[r²SCAN+rVV10] GeSSe [P3m1] (remark: doubtful): hole effective mass (harmonic mean over directions) = 0.539 m₀
[WC] TiMoN2 [P-6], +1.5% biaxial strain in the (0001) plane: average DOS within approximately ±0.4 eV of the Fermi level = 0.186 states/eV per atom
[PBEsol] Pt2NiAg2Cu7 [Pmmm], P = 12 GPa (remark: doubtful: the average over energy may be far from the value at the Fermi level itself, and can even change the other way): average DOS within approximately ±0.4 eV of the Fermi level = 0.446 states/eV per atom
[PBE] B2 FeAl, +1% equibiaxial strain in (110): magnetic moment = 0.35 μ_B/atom
[AM05] Cd2TiGeO6 [R3], +2% equibiaxial strain in (0001): strain energy per atom = 9.501 meV atom⁻¹, average in-plane stress (tensile positive) = 6.623 GPa
[PBE+D3(BJ)] Al4TeSe2S [P3m1], +1.5% biaxial (0001) strain at constant perpendicular cell length: strain energy per atom = 3.720 meV atom⁻¹, average in-plane stress (tensile positive) = 1.601 GPa
[rev-vdW-DF2] WMo3SeTe7 [Pm], +2.4% biaxial strain in the (001) plane, other dimensions held (remark: doubtful): strain energy per atom = 14.38 meV atom⁻¹
[PBE0] BaSb2O6 [P-31m], +2.4% biaxial (0001) strain at constant perpendicular cell length: theoretical bandgap energy = 4.68 eV
[PBE] Cs5AuSb2 [R-3m]: CBM effective mass = 0.20 m₀
[PBEsol] Hg2Mn3O5 [I4/mmm]: average DOS within approximately ±0.2 eV of the Fermi level = 0.381 states/eV per atom, spin polarization ratio near the Fermi energy = 23.75 %
[PBE+D3(BJ)] Sn3VS8 [Pmm2]: average DOS within approximately ±0.4 eV of the Fermi level = 0.362 states/eV per atom, spin polarization ratio near the Fermi energy = 5.35 %, maximum local spin moment = 0.776 μB
[PBEsol] HfS3, 2D form: E_vac − E_CBM = 4.91 eV
[rev-vdW-DF2] hcp Ag [P63/mmc] (remark: doubtful): average band velocity magnitude at EF = 13.28 10⁵ m/s
[rSCAN] ZrSnO4 [Pnc2]: atomic volume = 12.2 Å³ per atom
[PBE0@PBE] GaAl3P4 [Cc]: theoretical lowest direct band-gap energy E_dir = 2.917 eV
[r2SCAN] SnSSe, sheet: theoretical bandgap energy = 1.26 eV
[LDA] NiAs-type NiBi [P63/mmc], +2% uniaxial strain along [0001], other dimensions held: average DOS within approximately ±0.2 eV of the Fermi level = 0.652 states/eV per atom, average band velocity magnitude at EF = 6.079 10⁵ m/s, strain energy per atom = 3.950 meV atom⁻¹, uniaxial stress (+ tensile, − compressive) = 3.216 GPa
[PBE] Cd3Zn3SSe5 [P3m1]: formation energy from the elements = -0.66 eV/atom
[SevenNet-0 (machine-learned potential)] Co3In2 [P-3m1] (remark: not the ground state): frequency of the lowest Γ-point optical mode (negative values denote imaginary frequencies) = 85.11 cm-1
[PBE] cristobalite-like BPO4: Voigt–Reuss–Hill shear modulus = 60.85 GPa, E_VRH = 135.3 GPa, elastic constant C11 = 147.9 GPa, elastic constant C12 = -37.25 GPa, elastic constant C13 = 43.75 GPa
[vdW-DF-C09] InBNSb [R3m]: average DOS within approximately ±0.2 eV of the Fermi level = 0.125 states/eV per atom
[WC] wurtzite GaP [P63mc]: hole effective mass (harmonic mean over directions) = 0.242 m₀, Voigt–Reuss–Hill shear modulus = 49.62 GPa, E_VRH = 125.1 GPa, elastic constant C11 = 159.5 GPa, elastic constant C12 = 57.80 GPa [lab value: GaP (F-43m): shear modulus 56.5 GPa, Young's modulus 139 GPa (polycrystal, 298 K); GaP (cubic, F-43m): hole mass 0.6 m_e]
[PBE] wurtzite AlP [P63mc], lattice fixed to that of GaP: static dielectric constant = 10.5 [lab value: unstrained AlP (zincblende, F-43m): static permittivity 9.8]
[PET-OMAD-S (machine-learned potential)] Zr4NbN5 [R-3m] (remark: without LO-TO splitting): highest phonon wavenumber at q = 0 (without LO–TO splitting) = 544 cm-1